Calculated properties

According to r²SCAN+rVV10, Ba4BiTe2Br (I4/mmm) has a bulk modulus of 29 GPa.
At the r²SCAN level, Ag3In(PO4)2 (C2/m) shows a mean electron mass of 0.45 m_e.
According to r²SCAN, HfTi2C3 (P-3m1) has an interband ε2 (3 eV) of 14 and an interband ε2 (5 eV) of 11.
According to r²SCAN, MgAu6Zn5 (Immm) has a resistivity times mean free path along worst axis of 11.0 ×10⁻¹⁶ Ω m².
According to r²SCAN+U, TlPb2PuBr8 (P2/m) has a magnetisation of 0.13 T.
At the r²SCAN level, RbYbHfF7 (Cmcm) shows a mean Bader charge (Rb) of 0.93 e, a mean Bader charge (Yb) of 1.77 e, a mean Bader charge (Hf) of 2.88 e and a mean Bader charge (F) of -0.80 e.
At the r²SCAN level, Zr2RhPt5 (Pbam) shows a mean Bader basin volume (Zr) of 11.5 Å³, a mean Bader basin volume (Rh) of 15.8 Å³ and a mean Bader basin volume (Pt) of 17.9 Å³.
At the r²SCAN level, Ca2Rh3As (R-3m) shows a states at the Fermi level of 0.48 per eV per atom.
At the r²SCAN+U level, Fr3MnF6 (I4/mmm) shows an electrons per atom (filled shells, Mn 3d) of 4.8, a band centre from the valence band top (filled shells, Mn 3d) of -3.85 eV, an electrons per atom (filled shells, F 2p) of 5.7 and a band centre from the valence band top (filled shells, F 2p) of -3.63 eV.
At the r²SCAN level, MgRh4Zn2In (P4/mmm) shows an interband ε2 (0.5 eV) of 24, an interband ε2 (0.75 eV) of 20, an interband ε2 (1 eV) of 14, an interband ε2 (1.25 eV) of 12, an interband ε2 (1.5 eV) of 12 and an interband ε2 (2 eV) of 14.
At the r²SCAN+rVV10 level, BaLaAgTe3 (P21/m) shows a mean Bader charge (Ag) of 0.05 e, a mean Bader charge (Ba) of 1.42 e, a mean Bader charge (La) of 1.74 e and a mean Bader charge (Te) of -1.07 e.
According to r²SCAN, SrYOsO6 (P-31c) has a net moment of 0.11 μB/atom.